A (11-20) slab of Sn3 Sr1 Ti1 in P63/mmc, No. 194 (6.9 Å thick film) was studied in GGA-PBEsol, where its work function equals 4.23 eV.